DFT results

compound; system; method; remark; passivation reaction energy (negative if exothermic) exchanging atoms with H2 molecules and O2 molecules (Fermi level at mid-gap of Si0.75Ge0.25) [eV]; passivation reaction energy (negative if exothermic) from H2O, releasing 1/2 H2 (Fermi level at mid-gap of Si0.75Ge0.25) [eV]
an O vacancy with added OH near the interface of SiO2 on Si0.75Ge0.25(001) strained to Si; 0.3 Å into the Si0.75Ge0.25 from interface 1; DFT-HSE06; "one site in one model; a lower structure may be missing; not checked against measurements"; -3.72; -1.10